Within hybrid DFT (HSE06), orthorhombic Zn2Ni2SrBaSi4 in C222 is found to have an average DOS within approximately ±0.4 eV of the Fermi level of 0.357 states/eV per atom.

Within MN15-L, LiMgIr4Sn4 in Pmm2 (1 + 1 superlattice) is found to have an average DOS within approximately ±0.4 eV of the Fermi level of 0.385 states/eV per atom.

Within SG4, orthorhombic PtPdMo in Cmme (2:2 superlattice) is found to have an average DOS within approximately ±0.4 eV of the Fermi level of 0.735 states/eV per atom.

Within DFT (PBEsol), orthorhombic Cr2V5Nb5 in Pmmm (1:1 superlattice) is found to have an average DOS within approximately ±0.4 eV of the Fermi level of 1.320 states/eV per atom.

trigonal Zr3Hf3CN in P3 (1:1 superlattice) was studied in DFT (r2SCAN), where its average DOS within approximately ±0.4 eV of the Fermi level equals 0.668 states/eV per atom.

orthorhombic CuCoTi in Cmcm was studied in DFT (PBEsol), where its average DOS within approximately ±0.4 eV of the Fermi level equals 0.499 states/eV per atom.

Within HISS, orthorhombic GaAuBa in Pnma is found to have an average DOS within approximately ±0.4 eV of the Fermi level of 0.325 states/eV per atom.

Within HISS, TaIr5 in C2/m is found to have an average DOS within approximately ±0.4 eV of the Fermi level of 0.529 states/eV per atom.

Within TPSS, orthorhombic Al2Pt2Co in Imm2 is found to have an average DOS within approximately ±0.4 eV of the Fermi level of 0.690 states/eV per atom.

Within DFT (PBEsol), BaLaLuO2 in Pmmn (2 + 2 superlattice) is found to have an average DOS within approximately ±0.4 eV of the Fermi level of 0.840 states/eV per atom.

Within revTPSS, tetragonal AuHfGeSi in P4/nmm is found to have an average DOS within approximately ±0.4 eV of the Fermi level of 0.397 states/eV per atom.

WC-type tantalum carbide was studied in DFT (PBEsol), where its average DOS within approximately ±0.4 eV of the Fermi level equals 0.744 states/eV per atom.

Within DFT (PBEsol), Hf2Zr2C2SeS in P-6m2 (3 + 3 superlattice) is found to have an average DOS within approximately ±0.4 eV of the Fermi level of 0.211 states/eV per atom.

Within AM05, tetragonal Ga2Au6CaBa in P4mm (1:1 superlattice) is found to have an average DOS within approximately ±0.4 eV of the Fermi level of 0.406 states/eV per atom.

Ag2SnAsP in P2/c (2 + 2 superlattice) was studied in DFT (LDA) (remark: doubtful: the k-mesh, or the interpolation on it, may be too coarse), where its average DOS within approximately ±0.4 eV of the Fermi level equals 0.399 states/eV per atom.

Within DFT (PBEsol), orthorhombic CoHfB3 in Cmcm is found to have an average DOS within approximately ±0.4 eV of the Fermi level of 0.245 states/eV per atom.

Within optB88-vdW, cubic AgPdY2 in Fm-3m is found to have an average DOS within approximately ±0.4 eV of the Fermi level of 0.741 states/eV per atom.

orthorhombic ErGdB3C2 in Pmmm (2:2 superlattice) was studied in DFT (PBEsol), where its average DOS within approximately ±0.4 eV of the Fermi level equals 0.971 states/eV per atom, its spin polarization P close to the Fermi level equals -67.95 % and its largest single-site spin moment (m_max) equals 6.843 μ_B.

Within vdW-DF3-opt1, WIr2 in C2/m is found to have an average DOS within approximately ±0.4 eV of the Fermi level of 0.826 states/eV per atom.

orthorhombic RuNiSrSiGe in Imm2 (1:1 superlattice) was studied in TPSS, where its average DOS within approximately ±0.4 eV of the Fermi level equals 0.428 states/eV per atom.

tetragonal Ag2PdCdY4 in P4/mmm (1:1 superlattice) was studied in TM, where its average DOS within approximately ±0.4 eV of the Fermi level equals 0.766 states/eV per atom.

orthorhombic Nb3Si in Pmmn was studied in MS-PBEl, where its average DOS within approximately ±0.4 eV of the Fermi level equals 0.732 states/eV per atom.

cubic Cr4NbTa in F-43m was studied in WC, where its average DOS within approximately ±0.4 eV of the Fermi level equals 1.100 states/eV per atom.

tetragonal RuFeLa2Ge2 in P-4m2 (1:1 superlattice) was studied in hybrid DFT (HSE06), where its average DOS within approximately ±0.4 eV of the Fermi level equals 0.580 states/eV per atom, its GH equals 37.84 GPa, its VRH-averaged elastic modulus E equals 95.56 GPa, its highest zone-center phonon frequency of the computed cell equals 267.4 1/cm, its ν_VRH equals 0.263 and its longitudinal wave velocity of the polycrystalline aggregate equals 3.966 km s⁻¹.

Within HSEsol, Fe2C in Pnnm is found to have an average DOS within approximately ±0.4 eV of the Fermi level of 0.323 states/eV per atom, a spin polarization P close to the Fermi level of -12.15 % and a largest single-site spin moment (m_max) of 2.275 μ_B.

Within DFT (r2SCAN), AgCu2 in Cmcm is found to have an average DOS within approximately ±0.4 eV of the Fermi level of 0.287 states/eV per atom.

L12 Pt3Ti in Pm-3m was studied in DFT (r2SCAN) (remark: doubtful: the average over energy may be far from the value at the Fermi level itself, and can even change the other way), where its average DOS within approximately ±0.4 eV of the Fermi level equals 0.668 states/eV per atom.

rhombohedral Al2PSb in R-3m was studied in DFT (PBEsol), where its average DOS within approximately ±0.4 eV of the Fermi level equals 0.362 states/eV per atom.

Within WC, tetragonal FeMoTa2 in P4/mmm is found to have an average DOS within approximately ±0.4 eV of the Fermi level of 0.714 states/eV per atom, a spin polarization P close to the Fermi level of 15.05 % and a largest single-site spin moment (m_max) of 0.826 μ_B.

In the lab, MnS2 (Pa-3) shows an ordered moment of 5 μB (for Mn, 4.2 K). Within rev-vdW-DF2, MnS2 in P-3m1 is found to have an average DOS within approximately ±0.4 eV of the Fermi level of 0.500 states/eV per atom, a spin polarization P close to the Fermi level of -29.05 % and a largest single-site spin moment (m_max) of 2.734 μ_B.

orthorhombic RhIrGe2 in Pmc21 (1:1 superlattice) was studied in DFT (r2SCAN), where its average DOS within approximately ±0.4 eV of the Fermi level equals 0.465 states/eV per atom.

monoclinic Ti4TeSSe6 in Pm was studied in r2SCAN+D3(BJ), where its average DOS within approximately ±0.4 eV of the Fermi level equals 0.331 states/eV per atom.